Computed values

* Ba4Zn3 (I4/mmm): r2SCAN+rVV10 interband ε2 (0.5 eV) 53, interband ε2 (0.75 eV) 39, interband ε2 (1 eV) 29, interband ε2 (1.25 eV) 22, interband ε2 (1.5 eV) 17, interband ε2 (2 eV) 11